- trigonal Ti$_3$S$_5$Te [P3m1], neutral $\mathrm{O_{i}}$, 36 atoms per supercell, pure elements as reference: MACE-MPA-0 (machine-learned potential) (remark: doubtful: it includes the strain energy of another functional's geometry) ΔE$_f$ -0.71 eV
- tetragonal HfCoSi [P4/nmm], neutral $\mathrm{V_{Hf}}$, 24 atoms per supercell, pure elements as reference: TM (remark: doubtful: it includes the strain energy of another functional's geometry) ΔE$_f$ 4.72 eV
- rhombohedral Mn$_2$CrGeS$_6$ [R3], neutral $\mathrm{Cr_{Mn}}$ (site 1 of 2), 30 atoms per supercell, pure elements as reference: HSE06 (remark: doubtful: it includes the strain energy of another functional's geometry) ΔE$_f$ -0.03 eV
- NbMnFeAl [F-43m], neutral Al-on-Fe antisite, 32-atom cell, from the pure elements: PET-OMat-S (machine-learned potential) ΔE$_f$ 0.39 eV
- orthorhombic Ti$_6$CO$_2$ [Pnnm], neutral $\mathrm{V_{C}}$, 36 atoms per supercell, pure elements as reference: SOGGA (remark: doubtful: it includes the strain energy of another functional's geometry) ΔE$_f$ 1.98 eV
- orthorhombic Mg$_2$CdZnTe$_4$ [Pmm2], neutral $\mathrm{Zn_{Te}}$ (next to 2 Cd and 2 Mg), 32 atoms per supercell, pure elements as reference: WC (remark: doubtful: it includes the strain energy of another functional's geometry) ΔE$_f$ 3.49 eV
- monoclinic InAu$_2$Sb [Pm], neutral $\mathrm{V_{Au}}$ (next to 2 Au, 4 In and 2 Sb), 32 atoms per supercell, pure elements as reference: r2SCAN ΔE$_f$ 0.49 eV
- HfZr2TaN4 [P3m1], neutral Zr vacancy (site 1 of 2), 32-atom cell, from the pure elements: mBEEF (remark: doubtful: it includes the strain energy of another functional's geometry) ΔE$_f$ 2.34 eV
- Nb$_2$RhS$_6$, neutral $\mathrm{V_{Rh}}$ in a sheet, 45 atoms per supercell, pure elements as reference: rev-vdW-DF2 (remark: doubtful: it includes the strain energy of another functional's geometry) ΔE$_f$ 2.74 eV
- orthorhombic NbWRuCo$_5$ [Pmm2], neutral $\mathrm{V_{Nb}}$, 32 atoms per supercell, pure elements as reference: HSE06 (remark: doubtful: it includes the strain energy of another functional's geometry) ΔE$_f$ 4.79 eV
- tetragonal SrPd$_2$Au$_4$ [I4/mmm], neutral $\mathrm{V_{Sr}}$, 28 atoms per supercell, pure elements as reference: PBEsol ΔE$_f$ 3.85 eV
- Si [P2221], neutral H interstitial, 72-atom cell, from the pure elements: r2SCAN ΔE$_f$ 1.45 eV
- trigonal Hf$_2$CoCu$_3$Al$_2$ [P3m1], neutral $\mathrm{Al_{i}}$, 32 atoms per supercell, pure elements as reference: PBEsol ΔE$_f$ 0.39 eV
- monoclinic ordered MoS$_{1.5}$Te$_{0.5}$ [P2/m], neutral $\mathrm{H_{i}}$, 24 atoms per supercell, pure elements as reference: SCAN+rVV10 (remark: doubtful: it includes the strain energy of another functional's geometry) ΔE$_f$ 1.33 eV
- orthorhombic Sr$_7$Pd$_2$Ag$_2$ [Imm2], neutral $\mathrm{V_{Ag}}$ (7-fold site), 33 atoms per supercell, pure elements as reference: PBEsol ΔE$_f$ 0.42 eV
- Zr2NiSi3 [Fmmm], neutral Zr vacancy (next to 2 Ni and 10 Si), 24-atom cell, from the pure elements: LDA (remark: doubtful: it includes the strain energy of another functional's geometry) ΔE$_f$ 4.21 eV
- Pd6NiCu [P4/mmm], neutral Ni-on-Pd antisite (next to 2 Cu, 2 Ni and 8 Pd), 32-atom cell, from the pure elements: MACE-MPA-0 (machine-learned potential) ΔE$_f$ 0.19 eV
- Ca2MgPt7P3 [I-4m2], neutral Pt-on-P antisite (4-fold site), 26-atom cell, from the pure elements: r2SCAN ΔE$_f$ 2.86 eV
- tetragonal Ca$_2$RhN$_2$ [I4/mmm], neutral $\mathrm{Ca_{Rh}}$, 25 atoms per supercell, pure elements as reference: HSE06 (remark: doubtful: it includes the strain energy of another functional's geometry) ΔE$_f$ 0.21 eV
- Zr6C3N2 [C2/m], neutral C vacancy (site 1 of 2), 33-atom cell, from the pure elements: PET-OMat-S (machine-learned potential) ΔE$_f$ 2.37 eV
- rhombohedral HgZnSeTe [R3m], neutral $\mathrm{Zn_{Hg}}$ (next to 3 Se and 1 Te), 32 atoms per supercell, pure elements as reference: AM05 (remark: doubtful: it includes the strain energy of another functional's geometry) ΔE$_f$ -0.33 eV
- Hf2InN [P63/mmc], neutral In interstitial, 32-atom cell, from the pure elements: PBEsol ΔE$_f$ 5.20 eV
- BaHfAs2 [R-3m], neutral Hf-on-Ba antisite, 28-atom cell, from the pure elements: WC (remark: doubtful: it includes the strain energy of another functional's geometry) ΔE$_f$ 2.43 eV
- Ti5O [C2/c], neutral Ti vacancy (site 2 of 3), 36-atom cell, Ti-rich: SG4 (remark: doubtful: it includes the strain energy of another functional's geometry) ΔE$_f$ 2.82 eV
- Pb2SeTe [I41/amd], neutral Se-on-Pb antisite, 32-atom cell, from the pure elements: HSE06 (remark: doubtful: it includes the strain energy of another functional's geometry) ΔE$_f$ 2.45 eV
- Cd4Hg2S5Se [P3m1], neutral H interstitial, 36-atom cell, from the pure elements: PET-OMat-S (machine-learned potential) ΔE$_f$ 0.47 eV
- ZrIn6 [Fm-3m], neutral In-on-Zr antisite, 28-atom cell, In-rich: r2SCAN ΔE$_f$ 1.08 eV
- orthorhombic Nb$_6$Mn$_5$Ru [Immm], neutral $\mathrm{V_{Mn}}$ (site 1 of 3), 24 atoms per supercell, pure elements as reference: PBEsol ΔE$_f$ 1.53 eV
- monoclinic ordered Mg$_{0.25}$Zn$_{0.75}$O [Cc], neutral $\mathrm{Zn_{i}}$, 32 atoms per supercell, pure elements as reference: MACE-MPA-0 (machine-learned potential) ΔE$_f$ 3.77 eV
- monoclinic YSc$_4$InN$_6$ [Pm], neutral $\mathrm{V_{N}}$ (next to 2 In, 3 Sc and 1 Y), 24 atoms per supercell, pure elements as reference: HSE06 (remark: doubtful: it includes the strain energy of another functional's geometry) ΔE$_f$ 2.80 eV
- MgZn6O7 [R3], neutral H interstitial, 28-atom cell, from the pure elements: MACE-MPA-0+D3(BJ) (machine-learned potential) ΔE$_f$ 0.85 eV
- hexagonal ordered Ti$_5$Ge$_{1.5}$Si$_{1.5}$ [P-62m], neutral $\mathrm{V_{Ti}}$ (5-fold site), 32 atoms per supercell, pure elements as reference: HSE06 (remark: doubtful: it includes the strain energy of another functional's geometry) ΔE$_f$ 3.58 eV